1. perovskite BaTiO3:Sr,Zr (6 Sr_Ba + 6 Zr_Ti per 8 f.u.), one quasi-random cell, stress-free, space group Cc: r2SCAN+rVV10 (remark: not checked against measurements) mean bond distance around Ba 2.858 Å, shortest bond distance involving barium 2.646 Å, ECN of Ba 10.4, maximum displacement of barium atoms from their ideal sites 0.07 Å, mean bond distance around Sr 2.734 Å, shortest bond distance involving strontium 2.521 Å
2. defective BaZrO3 in the perovskite structure with 1 O vacancy and 1 Zr-site Ca per 8 f.u., lowest arrangement found, stress-free, space group Pm: r2SCAN+rVV10 (remark: not checked against measurements) mean bond distance around Ba 2.944 Å, shortest bond distance involving barium 2.732 Å, ECN of Ba 10.9, maximum displacement of barium atoms from their ideal sites 0.09 Å, mean bond distance around Zr 2.092 Å, shortest bond distance involving zirconium 1.891 Å